| crystal | case | functional | remark | orientationally averaged static electronic polarizability [Å^3] |
|---|---|---|---|---|
| gaseous HfCl3(acac) | name: (acetylacetonato)trichlorohafnium | ωB97M-V without VV10//ωB97X-D3(BJ) | not checked against measurements | 22.6 |
| gaseous TeOBr2 | name: dibromooxotellurium | ωB97M-V without VV10//ωB97X-D3(BJ) | not checked against measurements | 13.1 |
| gaseous BeBr2 | name: beryllium dibromide | ωB97M-V without VV10//ωB97X-D3(BJ) | not checked against measurements | 8.49 |
| gaseous Cu(nacnac)(CO) | name: carbonyl(N,N'-dimethyl-2,4-pentanediiminato)copper | ωB97M-V without VV10//ωB97X-D3(BJ) | not checked against measurements | 22.4 |
| gaseous SiS2 | name: silicon disulfide | ωB97M-V without VV10//ωB97X-D3(BJ) | not checked against measurements | 10.3 |
| gaseous AlCl3(AsH3) | name: (arsine)trichloroaluminium | ωB97M-V without VV10//ωB97X-D3(BJ) | not checked against measurements | 14.5 |
| gaseous WF5(OtBu) | name: (tert-butoxo)pentafluorotungsten | ωB97M-V without VV10//ωB97X-D3(BJ) | not checked against measurements | 15.2 |
| gaseous Cu(acac)(CNMe) | name: (acetylacetonato)(methyl isocyanide)copper | ωB97M-V without VV10//ωB97X-D3(BJ) | not checked against measurements | 19.5 |
| gaseous In(acac)3 | name: tris(acetylacetonato)indium | ωB97M-V without VV10//ωB97X-D3(BJ) | not checked against measurements | 36.0 |
| gaseous AlH2(OH2) | name: aquadihydridoaluminium | ωB97M-V without VV10//ωB97X-D3(BJ) | not checked against measurements | 8.20 |
| gaseous SnFCl3 | name: trichlorofluorotin | ωB97M-V without VV10//ωB97X-D3(BJ) | not checked against measurements | 11.5 |
| gaseous In(CH2Ph)Cl2 | name: (benzyl)dichloroindium | ωB97M-V without VV10//ωB97X-D3(BJ) | not checked against measurements | 22.0 |
| gaseous InMe2(tBu) | name: (tert-butyl)dimethylindium | ωB97M-V without VV10//ωB97X-D3(BJ) | not checked against measurements | 17.3 |
| gaseous GaMe3(NHMe2) | name: (dimethylamine)trimethylgallium | ωB97M-V without VV10//ωB97X-D3(BJ) | not checked against measurements | 15.6 |
| gaseous Rh(OMe) | name: methoxorhodium | ωB97M-V without VV10//ωB97X-D3(BJ) | not checked against measurements | 7.76 |
| gaseous AlH(NMe3) | name: hydrido(trimethylamine)aluminium | ωB97M-V without VV10//ωB97X-D3(BJ) | not checked against measurements | 14.9 |
| gaseous SiMe2(OEt) | name: ethoxodimethylsilicon | ωB97M-V without VV10//ωB97X-D3(BJ) | not checked against measurements | 13.2 |
| gaseous HfMeF | name: fluoro(methyl)hafnium | ωB97M-V without VV10//ωB97X-D3(BJ) | not checked against measurements; the spin-orbit correction may lower a closed shell slightly too much | 12.8 |
| gaseous MoO2Cl2(SMe2) | name: dichloro(dimethyl sulfide)dioxomolybdenum | ωB97M-V without VV10//ωB97X-D3(BJ) | not checked against measurements | 18.4 |
| gaseous Ru(acac)(CO) | name: (acetylacetonato)(carbonyl)ruthenium | ωB97M-V without VV10//ωB97X-D3(BJ) | not checked against measurements | 18.6 |
| gaseous SiMe(NH2)2 | name: diamido(methyl)silicon | ωB97M-V without VV10//ωB97X-D3(BJ) | not checked against measurements | 9.93 |
| gaseous MnH(CO)3 | name: tricarbonylhydridomanganese | ωB97M-V without VV10//ωB97X-D3(BJ) | not checked against measurements; a ground state's spin is unsure | 12.5 |
| gaseous MnCl(CO)4 | name: tetracarbonylchloromanganese | ωB97M-V without VV10//ωB97X-D3(BJ) | not checked against measurements | 15.2 |
| gaseous SnOF2 | name: difluorooxotin | ωB97M-V without VV10//ωB97X-D3(BJ) | not checked against measurements | 5.79 |